Calculated properties

* Ba2CuAg in R3m: DFT (PBEsol) DOS within ~0.2 eV of E$_F$ 0.678 states/eV per atom, ⟨v$_F$⟩ 3.678 10⁵ m/s, polycrystalline shear modulus in the Voigt-Reuss-Hill approximation 8.23 GPa, Young's modulus (Voigt–Reuss–Hill average) 21.43 GPa, second-order elastic constant C$_{11}$ 41.91 GPa, second-order elastic constant C$_{12}$ 17.06 GPa
* orthorhombic AuPtIrTi in Pmmm, No. 47: r2SCAN+SOC DOS within ~0.2 eV of E$_F$ 0.334 states/eV per atom
* PdGa in P213: r2SCAN meta-GGA DOS within ~0.2 eV of E$_F$ 0.260 states/eV per atom
* tetragonal Pt$_3$Ti in I4/mmm, No. 139, on the lattice of TiAl3: HSE12s DOS within ~0.2 eV of E$_F$ 0.380 states/eV per atom, ⟨v$_F$⟩ 5.698 10⁵ m/s
* B2 AlPt: MS-PBEl DOS within ~0.2 eV of E$_F$ 0.332 states/eV per atom, ⟨v$_F$⟩ 9.466 10⁵ m/s
* tetragonal RuV in P4/nmm, No. 129: r2SCAN meta-GGA DOS within ~0.2 eV of E$_F$ 0.784 states/eV per atom, ⟨v$_F$⟩ 3.933 10⁵ m/s, direction-averaged ω$_p$ 5.427 eV, basal-plane Drude plasma energy ħω_p 5.988 eV, ħω_p,c 4.081 eV, bulk resistivity × MFP, directional mean 7.726 10⁻¹⁶ Ω m²
* cubic CuRh in Pm$\bar{3}$m, No. 221: MS-PBEl DOS within ~0.2 eV of E$_F$ 1.013 states/eV per atom, ⟨v$_F$⟩ 3.817 10⁵ m/s, spin polarisation near the Fermi level -36.65 %, maximum local spin moment 0.846 μB
* tetragonal Ni$_2$NbSi$_3$ in P$\bar{4}$m2, No. 115, on the lattice of VNi2Si3: DFT-LDA DOS within ~0.2 eV of E$_F$ 0.460 states/eV per atom